Simulation summary

LDA run on Cu2P, (111) film, about 12 Å thick, with Ir for the outermost Cu finished: electronic DOS in a window of about ±0.2 eV centered on the Fermi energy = 0.509 states/eV per atom
r²SCAN run on (001)-oriented MnIr2Ni6 surface (P-1), 10.8 Å film (remark: not the ground state) finished: electronic DOS in a window of about ±0.2 eV centered on the Fermi energy = 0.869 states/eV per atom, spin polarization P close to the Fermi level = -38.31 %, largest local magnetic moment (spin contribution) = 3.503 Bohr magnetons
PBEsol run on ordered Hf0.8Zr0.2Co (P4/mmm) (remark: doubtful) finished: electronic DOS in a window of about ±0.2 eV centered on the Fermi energy = 1.019 states/eV per atom, spin polarization P close to the Fermi level = -12.69 %
LDA run on Ag9Cu (Pmmm) finished: electronic DOS in a window of about ±0.2 eV centered on the Fermi energy = 0.258 states/eV per atom
r2SCAN+SOC run on (100)-oriented CaCu2As2 surface (P4/nmm), 6.2 Å film finished: electronic DOS in a window of about ±0.2 eV centered on the Fermi energy = 0.521 states/eV per atom
PBEsol run on (11-20)-oriented ZrNbAlC surface (P-6m2), 6.3 Å film finished: electronic DOS in a window of about ±0.2 eV centered on the Fermi energy = 0.637 states/eV per atom
TM run on (110)-oriented CaYPt2 surface (Fm-3m), 12.1 Å film (remark: doubtful) finished: electronic DOS in a window of about ±0.2 eV centered on the Fermi energy = 0.582 states/eV per atom
HLE17 run on TaAs (P63/mmc) finished: electronic DOS in a window of about ±0.2 eV centered on the Fermi energy = 0.398 states/eV per atom, average vF = 3.350 10⁵ m/s
HSE06 run on (010)-oriented La3NiSi3 surface (Imm2), 10.8 Å film finished: electronic DOS in a window of about ±0.2 eV centered on the Fermi energy = 0.761 states/eV per atom
LDA run on VW3 (Fm-3m) finished: electronic DOS in a window of about ±0.2 eV centered on the Fermi energy = 0.414 states/eV per atom, average vF = 7.346 10⁵ m/s
r²SCAN run on (100)-oriented Au5Cu4Ga2 surface (C2/m), 4.3 Å film (remark: doubtful) finished: electronic DOS in a window of about ±0.2 eV centered on the Fermi energy = 0.270 states/eV per atom
PBEsol run on BaMg2Au, film with its surfaces parallel to the (001) planes, about 13 Å thick (on the ordered crystal's own axes), with Li for the outermost Mg finished: electronic DOS in a window of about ±0.2 eV centered on the Fermi energy = 0.656 states/eV per atom
HSE06 run on Ti4InGeN2 (P-6m2) finished: electronic DOS in a window of about ±0.2 eV centered on the Fermi energy = 0.391 states/eV per atom
WC run on (11-20)-oriented PtAg3 surface (R-3m), 7.0 Å film (remark: doubtful) finished: electronic DOS in a window of about ±0.2 eV centered on the Fermi energy = 0.426 states/eV per atom
HSE06 run on V2W5, (001) film, about 14 Å thick ({310} on the underlying cubic axes), with Mo for the outermost W finished: electronic DOS in a window of about ±0.2 eV centered on the Fermi energy = 0.445 states/eV per atom
EV93 run on Sc5Ni4Zn (P4/mmm), (110) surface, 8.9 Å film finished: electronic DOS in a window of about ±0.2 eV centered on the Fermi energy = 0.775 states/eV per atom
PBEsol run on (010)-oriented PdNiSn4 surface (P2_1/c), 13.9 Å film (remark: doubtful) finished: electronic DOS in a window of about ±0.2 eV centered on the Fermi energy = 0.358 states/eV per atom
PBEsol run on MgPdAuZn, film with its surfaces parallel to the (110) planes, about 13 Å thick, with Pt for the outermost Au finished: electronic DOS in a window of about ±0.2 eV centered on the Fermi energy = 0.368 states/eV per atom
HSE12s run on TaVB4 (P6/mmm), (11-20) surface, 7.6 Å film finished: electronic DOS in a window of about ±0.2 eV centered on the Fermi energy = 0.205 states/eV per atom
PBEsol run on (001)-oriented YScPd surface (Pnma), 12.5 Å film finished: electronic DOS in a window of about ±0.2 eV centered on the Fermi energy = 1.260 states/eV per atom
PBEsol run on (100)-oriented LaCu2GaSn surface (P4/nmm), 4.4 Å film finished: electronic DOS in a window of about ±0.2 eV centered on the Fermi energy = 0.824 states/eV per atom
AM05 run on (010)-oriented Y3GeTe2 surface (C2/m), 19.0 Å film finished: electronic DOS in a window of about ±0.2 eV centered on the Fermi energy = 0.386 states/eV per atom
r²SCAN run on (100)-oriented RhNi3 surface (I4/mmm), 7.1 Å film finished: electronic DOS in a window of about ±0.2 eV centered on the Fermi energy = 1.132 states/eV per atom, spin polarization P close to the Fermi level = -73.88 %, largest local magnetic moment (spin contribution) = 1.079 Bohr magnetons
PBEsol run on Ta2W3 (R-3m), (0001) surface, 13.9 Å film finished: electronic DOS in a window of about ±0.2 eV centered on the Fermi energy = 0.816 states/eV per atom